First-principles data

formula & space group & system & functional & remark & result \\
\hline
reaction hfac* + O* → CF3C(O)CC(CF3)O* + OH* on Rh(111) & - & hfac: hexafluoroacetylacetonate & rev-vdW-DF2 & this method missed its lab check & Ea relative to separately adsorbed reactants 1.44 eV \\
gas-phase dissociation ZnH(tBu)⁺ → ZnH⁺ + tBu & - & - & ωB97M-V//ωB97X-D3(BJ) & not checked against measurements & E_diss at 0 K 2.36 eV \\
atomic H adsorbed on Ru(0001), with a quarter layer of O in hcp hollows (2×2) & - & coverage 0.99 per nm² & rev-vdW-DF2 & - & shortest interfacial H-Ru bond, adsorbate H to substrate Ru 1.88 Å \\
TaSi2 & P6222 & Co migration by the interstitial mechanism & r2SCAN & not checked against measurements & Em along [100] 2.73 eV; Em (3D) 2.86 eV; transition-state solution energy of Co, highest saddle, vs. elemental bulk Co 4.03 eV \\
substrate-free Hf0.5Zr0.5O2 film with a thickness of 8 cation layers, cut parallel to the (010) plane of the polar Pca21 crystal & - & polar axis c, Hf and Zr in alternate planes, in-plane lattice relaxed, with areas as cut, bare & HSE06 on r²SCAN+rVV10 geometries & not checked against measurements; the k-mesh can miss a band edge & energy from the valence band maximum to the vacuum level (average of both surfaces) 8.15 eV; E_vac − E_CBM averaged over both faces 2.92 eV; calculated VBM–CBM gap (counting any surface states) 5.2 eV \\
monoclinic (P21/c) ZrO2 with uncompensated vacancies on 1.56% of the O sites & - & clamped to the polar phase's (001) plane at +2% biaxial strain, in its own lowest orientation, Zr32O63 cell & PBEsol & not checked against measurements & minimum pseudocubic lattice parameter 5.147 Å; length of the middle pseudocubic axis 5.152 Å; longest cell edge in the pseudocubic setting 5.360 Å \\
fourth transition state in the aqueous cleavage of the Si-N bond of Si(NH2)2F-NH2 (a cluster model of silicon nitride) by H3PO4 & - & 3 further explicit waters, etchant at 1 mol/L, associative path; at this point: H transfer & ωB97M-V/SMD//B3LYP-D4 & - & WBI of the Si–N bond to the leaving group 0.49; IAO partial charge of the central Si 1.81 e; q_IAO(leaving N) -0.77 e \\
dissociative (e,2e) ionization of gas-phase Si(NH3) to Si⁺ and neutral NH3 & - & - & CCSD(T)//ωB97X-D3(BJ) & not checked against measurements & thermochemical threshold at 0 K 9.03 eV \\
the reaction 3 Rh(acac)3(g) + 8 SiH3Cl(g) → Rh3Si4(s) + 9 CH3CCH(g) + 4 SiCl2(g) + 63/8 CH2CO(g) + 9/4 CO2(g) + 12 H2(g) + 45/8 H2O(g) & - & acac: acetylacetonate & r²SCAN+rVV10//rev-vdW-DF2 & this method missed its lab check, putting depositions too far uphill & electronic energy of reaction 31.65 eV; free energy of reaction, ΔGr, at 200 °C and a partial pressure of 1 bar for each gas 6.92 eV; free energy of reaction, ΔGr, at 300 °C and a partial pressure of 1 bar for each gas 2.33 eV; free energy of reaction, ΔGr, at 400 °C and a partial pressure of 1 bar for each gas -2.24 eV \\
ZnF2(110) surface & - & reaction ZnBr* + F* + SiBr4(g) → ZnBr2* + SiFBr3(g) at a top Zn atom (originally bonded to 5 F), 1.65 nm² cell & RPBE//r²SCAN+rVV10 & not checked against measurements & reaction energy ΔE for taking up the ligand -0.42 eV \\
Au & Fm-3m, No. 225 & Zn at a substitutional site & LAK + defect scattering theory & spin-orbit coupling would change it & residual resistivity per atomic percent in the dilute limit 0.688 μΩ cm per at.% \\
3C-SiC (F-43m) with N on 1.56% of the C sites (7.6×10²⁰ cm⁻³) & - & periodic array of neutral dopants, at the undoped r2SCAN lattice, no spin-orbit coupling & HSE06 on r²SCAN geometries & this method missed its lab check & calculated ΔEg (undoped host, same electron density, jellium background) -0.034 eV; optical effective mass of the undoped host with the same number of electrons added in a jellium background 0.332 mₑ; unscreened ωp of the jellium-compensated pristine host at equal electron concentration 1.77 eV \\
a-In-Zn-O (cation ratio In:Zn = 1:1) & - & O atom (bonded to 2 In and 2 Zn; 3.38 Å from the defect) at an O vacancy holding one H (charge +1; as H on metal; the missing O was bonded to 1 In and 3 Zn; nearest metals Zn at 1.9 Å, Zn at 2.0 Å, Zn at 2.2 Å, In at 2.4 Å and Zn at 3.0 Å) & r2SCAN & not checked against measurements; a learned potential made the glass; without the cell's charged background, about 0.2 eV higher per unit of positive charge; with the core hole its sign may differ & initial-state O 1s core-level binding energy shift relative to the O average in the defect-free film -0.16 eV; O 1s binding energy shift without final-state effects, relative to the same atom in the absence of the defect 0.27 eV \\
KNbO3 perovskite & - & (001) film at -2% biaxial strain, space group P4mm, pseudocubic axes a ≤ b, single domain at 0 K and fixed strain & LDA & the same calculation in r2SCAN+rVV10 missed its lab check; the cell is polar, so this may be a frozen ferroelectric's response; r2SCAN+rVV10 missed a lab check of how strain shifts anatase's soft mode & induced polarization along the film normal at E = 1 MV/cm (softer bias polarity) 1.60 μC/cm2; ESD (1 MV/cm, field normal to film, softer sense) 0.81 J/cm³ \\
Ti5Si3 & P63/mcm, No. 193 & Cu diffusion by exchange with a vacancy, on Ti's site, paired with a vacancy of Ti & r2SCAN & - & m_Cu at the TS 0.0 Bohr magnetons; relaxation volume at the saddle point -2.4 Å3; shortest Cu–Si separation in the transition-state geometry 2.47 Å; shortest Cu–Ti separation in the transition-state geometry 2.56 Å \\
amorphous oxide with a metal composition of In:Ga:Zn = 4:2:3 & - & Ga atom (bonded to 4 O; 2.90 Å from the defect) at an O vacancy (charge +2; the missing O was bonded to 1 In, 1 Ga and 2 Zn; nearest metals Zn at 2.3 Å, Zn at 2.3 Å, Ga at 2.9 Å, Ga at 3.2 Å and In at 3.7 Å) & r2SCAN & not checked against measurements; a learned potential made the glass; includes a lasting rearrangement of the glass; without the cell's charged background, about 0.2 eV higher per unit of positive charge; with the core hole its sign may differ & initial-state Ga 1s core-level binding energy shift relative to the Ga average in the defect-free film 0.38 eV; Ga 1s binding energy shift without final-state effects, relative to the same atom in the absence of the defect 0.11 eV \\